{"compound": "amorphous SiO₂ surface with OSiMe3 and OH coverages of 2.1 and 2.1 nm⁻², respectively", "system": "etch step (*O)3Si(OSi(CH3)3) + HCl(g) → (*O)2SiCl(OSi(CH3)3) + *OH (HCl breaking the Si-O back bond), scission of the 1.65 Å bond at the Si with starting Si-O bonds of 1.59, 1.61, 1.65 and 1.65 Å, in-plane cell area 1.45 nm²", "method": "rev-vdW-DF2//r2SCAN+rVV10", "remark": "not checked against measurements; one patch of a glass that a learned potential made; one site of one small amorphous model", "initial-state adsorption energy Ead (negative for binding) [eV]": -0.36, "product energy minus the sum of the isolated reactant energies [eV]": -0.92}
{"compound": "H-covered Si(001)-2×1, strained by +3.0% in its plane", "system": "reaction Ge2H6(g) + H* → GeH3* + GeH4(g) (exchange with a surface group; the molecule's Ge atom gives one of its own H atoms to the leaving group, and takes the surface's) at a surface Si atom, in-plane supercell area 2.51 nm²", "method": "ωB97M-V//r2SCAN+rVV10", "remark": "not checked against measurements", "pre-reaction adsorption energy, negative when bound [eV]": -0.53, "reaction energy after desorption of the gaseous product, relative to the separated reactants [eV]": -0.16, "energy of the adsorbed products relative to the separated reactants, before desorption [eV]": -0.37, "desorption energy E_des (gaseous product) [eV]": 0.22}